DFT results

| Crystal | Symmetry | Case | Theory | Remark | Result |
|---|---|---|---|---|---|
| silicon (100) surface, 2×1 dimer reconstruction, with one hydrogen atom on each dimer atom | - | reaction Si-H* + MoCl5 → Si-MoCl4* + HCl at a full inhibitor layer of butylphosphonic acid (bound by BuPO3H2 + H* → PC4H10O3* + H2; 5.1 per nm²), 1.18 nm² cell, gas at 10 Pa | transition-state theory on optB88-vdW//r²SCAN+rVV10 | not checked against measurements; a surface atom is drawn up, over an unknown barrier; from a constrained structure, not a true saddle; its electronic state is in doubt; other bonds change too; with estimated vibrations | log10 of the surface reaction rate constant relative to the adsorbed state, k in s⁻¹, T = 400 °C -17.8 |
| amorphous InGaZnO_x (In/Ga/Zn molar ratio 1/3/6) | - | Zn atom (bonded to 4 O; 3.72 Å from the defect) at an O vacancy holding one H (charge -1; as H on metal; the missing O was bonded to 2 Ga and 2 Zn; nearest metals Ga at 1.8 Å, Ga at 2.2 Å, Zn at 2.4 Å, Zn at 2.6 Å and Zn at 2.9 Å) | HSE06 on r²SCAN geometries | such values missed their lab check; a learned potential made the glass; metals trap two of the electrons, and in HSE06 such forms are almost never as stable as charge +1 | zinc-67 quadrupolar coupling C_Q 18.9 MHz |
| (101) surface of α-cristobalite SiO₂ bearing 2.4 trimethylsiloxy and 2.4 OH groups per square nanometer | - | surface C atom (bonded to 3 H, and to O of the adsorbate; 1.3 Å below the adsorbate-free surface's top heavy atom) beside reacted RuO4 (turned into CH3O4Ru (with CH3 from the slab, on Si)), coverage 0.61 per nm² | r²SCAN on r²SCAN+rVV10 geometries | one of several forms of this termination; other products may be lower | atoms-in-molecules (AIM) charge on C in the ground state 0.42 e; Q_Bader of C (final state, incl. core-hole charge) -0.63 e |
| an adlayer of CH3C on Si-terminated CoSi2(111) | - | 1.12 nm² cell | optB88-vdW//rev-vdW-DF2 | not checked against measurements; lies above a mixture of thinner and denser layers in rev-vdW-DF2 | mean reaction energy per adsorbate for forming the adlayer from CH₄(g) and H₂(g), at 1.8 nm⁻² 2.44 eV |
| *NHN → *N₂ + *H over Ir(111) | - | - | rev-vdW-DF2 | the saddle is mainly another motion than the bond's breaking | nitrogen-hydrogen distance in the activated complex (bond being broken) 1.07 Å; transition-state imaginary-mode wavenumber with immobile slab atoms, sign dropped 130 1/cm; net charge on the adsorbate at the saddle point (Bader partitioning) -0.14 e; change in forward activation energy on including zero-point energy -0.08 eV |
| the gas-phase reaction Ru(PhEt)(cod) → Ru(PhEt) + cod | - | PhEt: ethylbenzene, cod: 1,5-cyclooctadiene | r²SCAN-D4//PBE0-D3(BJ) | not checked against measurements | bond dissociation energy at 298 K (as an enthalpy) 379.4 kJ/mol |
| CaSi2 | R-3m | Ca-Si divacancy | RPBE + transition-state theory with r²SCAN vibrations | the same calculation in r2SCAN missed its lab check on diffusion in compounds; a lower path may exist | base-10 logarithm of the c-axis defect diffusivity in cm²/s at 300 °C -24.0 |
| reaction Ru(chd)(CO)* → Ru(CO)* + chd* on Ru(10-15) | - | chd: 1,3-cyclohexadiene | optB88-vdW//rev-vdW-DF2 | this method puts whole depositions too far uphill | reaction energy relative to isolated adsorbed species, without coadsorbate interactions -0.36 eV |
| Rh | Fm3̄m | freestanding 0.27 nm (110) film, 2 atomic layers | r2SCAN | - | relaxed interlayer distance between layers 1 and 2 from the top 0.922 Å |
| HfZrO₄ | Pc | Ti_Hf center, an ordered alloy, in its lowest form at each charge | r2SCAN | not checked against measurements | (−/2−) CTL above the VBM 4.23 eV; shift per unit pressure of the (-1/-2) defect level measured from the valence band edge, ET − EV 25 meV/GPa; pressure coefficient of the depth of the (-1/-2) charge transition level below the conduction band edge -12 meV/GPa |
| m-ZrO₂ | - | La_Zr center, charge +1, spin 1, about C1 symmetry, nucleus: O with 3 Zr at 2.09 to 2.28 Å and 1 O at 2.29 Å, 2.29 Å from the atom with the most spin | DD-PBE0 on HSE06 geometries | a lower, rearranged state exists | Fermi contact hyperfine coupling a_iso of ¹⁷O -25.8 MHz; anisotropic ¹⁷O hyperfine coupling constant b (A∥ = a + 2b) -34.8 MHz; oxygen-17 quadrupole coupling constant (QCC) -7.31 MHz; spin-up minus spin-down electron count in the atom's Voronoi cell 0.440 electrons |
| amorphous-phase Ga₂O₃ | - | Ga atom (with a share of the trapped electrons; neighbours O at 1.92, 1.97, 2.00 and 2.10 Å; nearest metal Ga at 2.43 Å; 5.37 Å from the defect) at interstitial H (charge -1; as a hydroxyl; nearest metals Ga at 2.4 Å, Ga at 2.4 Å, Ga at 2.5 Å, Ga at 2.8 Å and Ga at 3.2 Å) | r²SCAN ΔSCF | not checked against measurements; a learned potential made the glass; metals trap two of the electrons, and in HSE06 such forms are almost never as stable as charge +1; includes a lasting rearrangement of the glass; without the cell's charged background, about 0.2 eV higher per unit of positive charge | Ga 2p core-level binding energy shift relative to the Ga average in the defect-free film -0.78 eV |
| gaseous CuCl(CO) | - | name: carbonylchlorocopper | PBE0-D3(BJ)//ωB97X-D3(BJ) | not checked against measurements | ionisation energy (vertical) 10.07 eV; adiabatic IE 9.97 eV; electron affinity at the fixed neutral geometry 0.55 eV; adiabatic electron affinity Eea 0.79 eV; anion VDE 1.23 eV |
| beta-Si₃N₄ | - | nearest-neighbor Al_Si–Hᵢ pair, in its lowest form at each charge | HSE06 | not checked against measurements | lowest principal value of the force dipole tensor at defect charge q = 0 (positive when it dilates the crystal) 7.9 eV; intermediate eigenvalue of the elastic dipole tensor in charge state 0 (positive for lattice expansion) 10.7 eV; highest principal component of the elastic dipole tensor, P_max (charge state 0, positive for expansion of the host) 10.9 eV |
| non-polar orthorhombic Hf₀.₅Zr₀.₅O₂ (space group Pbcn) co-doped with 3.12 cat.% Gd and 3.12 cat.% Ta | - | stress-free, one quasi-random Hf15Zr15GdTaO64 cell | HSE06 on r²SCAN+rVV10 geometries | not checked against measurements; 4f levels left out | calculated E_gap (counting any defect levels) 5.9 eV |
| substitutionally doped 2H-MoTe₂ (P63/mmc, Nb on Mo, site fraction 12.5%, N_Nb = 1.6×10²¹ cm⁻³) | - | bulk layered crystal, periodic array of neutral dopants, at the undoped r2SCAN+rVV10 lattice, no spin-orbit coupling | TASK on r²SCAN+rVV10 geometries | not checked against measurements | host-core-aligned shift of the valence band maximum (VBM) with doping 0.149 eV; Bloch spectral weight of the VB edge 94 %; Nb character of the VBM 9.2 %; minority-minus-majority spin splitting of the valence band maximum (VBM) 0.018 eV; dopant-induced CB edge shift (host-core reference) 0.077 eV; remaining spectral weight at the bottom of the conduction band 93 % |
| diamond-cubic Ge | Fd-3m | Cd on Ge's site, charge -2 | r2SCAN | - | off-center displacement of Cd 0.00 Å |
| an isolated pair of neutral Ag and Au atoms | - | lowest electronic state found | scalar-relativistic r²SCAN | - | gap from the lowest to the next electron configuration found with the atoms 1.3 Å apart 0.57 eV |
| ZnF₂(110) surface | - | ligand transfer F* + SiHCl(CH3)2 → Cl* + SiHF(CH3)2, which hands Cl to a top Zn atom (originally bonded to 5 F), 1.65 nm² cell | r²SCAN+rVV10 | - | ZPE correction to Ea (from the adsorbed state) -0.01 eV; ZPE correction to the transition-state energy (vs. separated reactants) 0.02 eV; ΔZPE of adsorption before reaction 0.03 eV; reaction ZPE change, ΔZPE_rxn (separated products minus separated reactants) 0.00 eV |
| alpha-TeO2 | P41212 | Mg on Te's site, with the pure elements as reservoirs | r²SCAN with HSE06 band edges | not checked against measurements | energy of defect formation with the Fermi level at the gap centre -3.13 eV; preferred defect charge q with the electron chemical potential at mid-gap -2 e |
| amorphous In-Zn oxide (In:Zn = 2:1) | - | In atom (bonded to 5 O; 3.04 Å from the defect) at interstitial H (charge +1; as a hydroxyl; nearest metals In at 2.6 Å, In at 2.6 Å, Zn at 2.7 Å, Zn at 2.8 Å and Zn at 3.0 Å) | r2SCAN | such values missed their lab check, which had only other elements; a learned potential made the glass; includes a lasting rearrangement of the glass | C_Q (e²qQ/h) of ¹¹⁵In -397 MHz; electric-field-gradient (EFG) asymmetry η 0.52 |
| missing O atom near the interface of SiO₂ with 4H-SiC(112̄0) | - | 2.0 Å into the amorphous SiO2 from interface 1, at a site bonded to 2 Si | HISS | one site in one model; shallow levels aren't counted; the defect moves or rebonds away from this site; a nearby site is lower; a lower state of another sort isn't counted | lowest-formation-energy charge state with the Fermi level at the valence band edge of 4H-SiC 2 e; equilibrium charge state at EF = EC in 4H-SiC -2 e |
| alpha-quartz GeO2 | P3121 | F on O's site, charge 0, spin 1/2, about C1 symmetry, nucleus: Ge with 3 O at 1.77 to 1.78 Å, with the most spin | HSE06 | this charge is never the stable one; the isotropic part lacks core polarization | ⁷³Ge principal hyperfine coupling constant of smallest magnitude -733 MHz; ⁷³Ge principal hyperfine coupling constant of intermediate magnitude -734 MHz; ⁷³Ge A-tensor eigenvalue of largest magnitude -792 MHz |
| monoclinic HfO₂ | P2₁/c | As_O center, on the O site with 3 Hf neighbours at a mean 2.08 Å, net spin 1 μB at charge 0 and 0 μB at charge -1 | HSE06 | one charge is never the lowest (negative U) | configuration coordinate displacement ΔQ for the 0/-1 transition 2.43 amu^½ Å; largest shift in atomic position between the relaxed 0 and -1 charge states 0.14 Å |
| B in place of one Ti atom 1.3 Å below the Al-terminated Al3Ti(110) surface | - | B relaxes off the site | RPBE on rescaled rev-vdW-DF2 geometries | the same calculation in rev-vdW-DF2 missed its lab check on pure metals; metastable, as a structure with a displaced host atom lies lower | E_subst for B replacing Ti, with μ(B) = E(BH₃, gas) − (3/2)E(H₂, gas) and μ(Ti) = E(solid Ti) per atom 2.44 eV; energy change on moving the impurity to this site from an equivalent site 4.0 Å below the surface 0.11 eV |
| gaseous 1,3-dimethylimidazol-2-ylidene (IMe) | - | C atom (bonded to 3 H and N; one of 2 alike), isolated molecule | r²SCAN on r²SCAN+rVV10 geometries | - | atoms-in-molecules (AIM) charge on C in the ground state 0.37 e; Q_Bader of C (final state, incl. core-hole charge) -0.76 e |
| InAs | F-43m | in tension along [111], other stresses relaxed | r2SCAN | not checked against measurements | critical engineering strain εc at peak tensile stress 16.4 % |
| (210) slab in vacuum with 16 cation layers cleaved from bulk rock-salt MgO (space group Fm-3m) | - | 2×1 cell, with 4 H2O taken up on each face per 39 Å² cell | one-shot HSE06 on r²SCAN+rVV10 orbitals and geometries | not checked against measurements; sensitive to the arrangement of H | ionisation energy change ΔIE from the bare film (bulk band-edge reference, two-face average) -1.48 eV |
| CuAu-ordered GaAlAs2 | P-4m2 | Ru on Ga's site, an ordered alloy | DD-RSH-CAM | - | PL FWHM (300 K, hole capture, initial charge -1) 0.24 eV |
| Y adatom on Al-terminated D019 Al3Y(10-11) | - | ideal cut, lowest-energy termination | PBEsol | not checked against measurements; its lowest form is Y on Al's site plus Al adatom; this ideal face wouldn't be stable in equilibrium | 300 °C effective formation energy referred to the bulk crystal at stoichiometry 1.26 eV |
| pseudomorphic Zn/Mo(110) | - | - | PBEsol | the same calculation in r2SCAN+rVV10 missed its lab check on wetting | film growth energy per atom for ML 1 with unstrained bulk metal as the reference (negative sign = wetting) -0.71 eV; layer-resolved formation energy per atom, ML 2, relative to unstrained bulk metal 0.00 eV; layer-resolved formation energy per atom, ML 3, relative to unstrained bulk metal 0.04 eV; change in surface energy on adding the first monolayer, relative to the bulk metal -1.65 J m-2; Eb per atom at 1 ML vs. free atoms (positive = bound) 2.30 eV; first-monolayer subsurface energy relative to the surface overlayer, per atom (negative if burial is favoured) 1.30 eV |
| the reaction O2* → 2 O* on Si-terminated hexagonal MoSi2(10-11) | - | - | harmonic transition-state theory on optB88-vdW//rev-vdW-DF2 | the same calculation in rev-vdW-DF2 missed its lab check on barriers; it probably has a faster way to split | log₁₀ of the forward rate constant kf (s⁻¹) at 200 °C 13.0; log₁₀ of the forward rate constant kf (s⁻¹) at 300 °C 13.1; log₁₀ of the forward rate constant kf (s⁻¹) at 400 °C 13.1; base-10 logarithm of the reactive sticking coefficient at 300 °C 0.0 |